{"compound": "W2CoAl3", "space_group": "R-3m", "method": "PBEsol+DMFT", "largest lasting moment of a d shell in the paramagnet [μB]": 0.104, "largest instantaneous moment of a d shell [μB]": 1.343, "mass enhancement of the quasiparticles": 1.170}
{"compound": "MnGeCl4", "space_group": "C2/m", "method": "PBEsol+DMFT", "largest lasting moment of a d shell in the paramagnet [μB]": 4.870, "largest instantaneous moment of a d shell [μB]": 4.883}
{"compound": "FeAlGe", "space_group": "I4mm", "method": "PBEsol+DMFT", "largest lasting moment of a d shell in the paramagnet [μB]": 0.729, "largest instantaneous moment of a d shell [μB]": 1.766, "mass enhancement of the quasiparticles": 2.514}
{"compound": "RbCrSnSe4", "space_group": "P1", "method": "PBEsol+DMFT", "largest lasting moment of a d shell in the paramagnet [μB]": 3.245, "largest instantaneous moment of a d shell [μB]": 3.452}
{"compound": "PdS2O5", "space_group": "C2/c", "system": "(010)-plane biaxial strain: -1.2%", "method": "PBEsol+DMFT", "largest lasting moment of a d shell in the paramagnet [μB]": 0.014, "largest instantaneous moment of a d shell [μB]": 0.795}
{"compound": "MnNiSn", "space_group": "P6_3/mmc", "method": "PBEsol+DMFT", "largest lasting moment of a d shell in the paramagnet [μB]": 3.233, "largest instantaneous moment of a d shell [μB]": 3.441}
{"compound": "C4H14Br2CoN2O6", "space_group": "P2_1/c", "system": "in the C4H14Cl2CoN2O6 lattice", "method": "PBEsol+DMFT", "largest lasting moment of a d shell in the paramagnet [μB]": 2.856, "largest instantaneous moment of a d shell [μB]": 2.881}
{"compound": "Sr3Ni", "space_group": "P6322", "system": "on the lattice of Sr3Pt", "method": "PBEsol+DMFT", "largest lasting moment of a d shell in the paramagnet [μB]": 0.005, "largest instantaneous moment of a d shell [μB]": 0.773, "mass enhancement of the quasiparticles": 1.014}
{"compound": "Hf2MoSe4Te2", "space_group": "P-6m2", "method": "PBEsol+DMFT", "largest lasting moment of a d shell in the paramagnet [μB]": 0.123, "largest instantaneous moment of a d shell [μB]": 1.802, "mass enhancement of the quasiparticles": 1.054}
{"compound": "LaNiO3", "space_group": "Imma", "method": "PBEsol+DMFT", "largest lasting moment of a d shell in the paramagnet [μB]": 0.545, "largest instantaneous moment of a d shell [μB]": 1.343, "mass enhancement of the quasiparticles": 2.647}
{"compound": "MnCo2Ge", "space_group": "Fm-3m", "system": "-1.5% biaxial strain in the (001) plane", "method": "PBEsol+DMFT", "largest lasting moment of a d shell in the paramagnet [μB]": 3.328, "largest instantaneous moment of a d shell [μB]": 3.522}
{"compound": "Zr2NbMn2", "space_group": "Immm", "method": "PBEsol+DMFT", "largest lasting moment of a d shell in the paramagnet [μB]": 0.271, "largest instantaneous moment of a d shell [μB]": 1.997, "mass enhancement of the quasiparticles": 1.198}
{"compound": "CuP2CrSe6", "space_group": "C2", "method": "PBEsol+DMFT", "largest lasting moment of a d shell in the paramagnet [μB]": 3.232, "largest instantaneous moment of a d shell [μB]": 3.427}
{"compound": "Sc4RhCu2Ga", "space_group": "R-3m", "method": "PBEsol+DMFT", "largest lasting moment of a d shell in the paramagnet [μB]": 0.043, "largest instantaneous moment of a d shell [μB]": 1.181, "mass enhancement of the quasiparticles": 1.005}
{"compound": "Ni2Mo3O8", "space_group": "P6_3mc", "system": "+2% biaxial (0001) strain at constant perpendicular cell length", "method": "PBEsol+DMFT", "remark": "doubtful: a label or description may not fit the structure that was computed", "largest lasting moment of a d shell in the paramagnet [μB]": 1.886, "largest instantaneous moment of a d shell [μB]": 1.930}
{"compound": "TiPdAu", "space_group": "I4mm", "method": "PBEsol+DMFT", "largest lasting moment of a d shell in the paramagnet [μB]": 0.134, "largest instantaneous moment of a d shell [μB]": 1.609, "mass enhancement of the quasiparticles": 1.161}
{"compound": "CsMnFeO6", "space_group": "P-31c", "method": "PBEsol+DMFT", "remark": "not the ground state", "largest lasting moment of a d shell in the paramagnet [μB]": 2.369, "largest instantaneous moment of a d shell [μB]": 2.786}
{"compound": "MnCuCo4Sn2", "space_group": "P4/mmm", "system": "+0.75% biaxial strain in the (001) plane", "method": "PBEsol+DMFT", "largest lasting moment of a d shell in the paramagnet [μB]": 3.343, "largest instantaneous moment of a d shell [μB]": 3.534}
{"compound": "Ti4GaC2O", "space_group": "P-6m2", "method": "PBEsol+DMFT", "largest lasting moment of a d shell in the paramagnet [μB]": 0.085, "largest instantaneous moment of a d shell [μB]": 1.556, "mass enhancement of the quasiparticles": 1.146}
{"compound": "Hf2FeIr3", "space_group": "Cmmm", "system": "+1.5% [001] uniaxial strain", "method": "PBEsol+DMFT", "largest lasting moment of a d shell in the paramagnet [μB]": 1.735, "largest instantaneous moment of a d shell [μB]": 2.278}
{"compound": "Nb7In", "space_group": "Cmmm", "system": "pressure: 3 GPa", "method": "PBEsol+DMFT", "largest lasting moment of a d shell in the paramagnet [μB]": 0.075, "largest instantaneous moment of a d shell [μB]": 1.748, "mass enhancement of the quasiparticles": 1.104}
{"compound": "Ti3Au", "space_group": "Pm-3n", "system": "on the lattice of Zr3Au", "method": "PBEsol+DMFT", "largest lasting moment of a d shell in the paramagnet [μB]": 0.410, "largest instantaneous moment of a d shell [μB]": 1.730, "mass enhancement of the quasiparticles": 1.389}
{"compound": "Ca2ZrPdO6", "space_group": "Fm-3m", "method": "PBEsol+DMFT", "largest lasting moment of a d shell in the paramagnet [μB]": 0.000, "largest instantaneous moment of a d shell [μB]": 1.087}
{"compound": "W2Ir3Co3", "space_group": "Pm", "method": "PBEsol+DMFT", "largest lasting moment of a d shell in the paramagnet [μB]": 0.421, "largest instantaneous moment of a d shell [μB]": 1.513, "mass enhancement of the quasiparticles": 1.428}